Within r²SCAN+rVV10, the etch step *AlF3 + *O + HF(g) + HF(g) → *AlF3-F + *O-H + HF(g), where F is shared with Al (HF splitting its H-F bond over AlF3 and O, with a second HF as the proton's relay) on fluorinated α-Al2O3(1-102), with 8.2 terminal F and 8.2 bridging F per nm² (1.22 nm² cell) (remark: the surface is metastable, as it has a lower form) is found to have a length of the new Al-F bond in the product of 1.82 Å and a length of the new O-H bond in the product of 1.00 Å.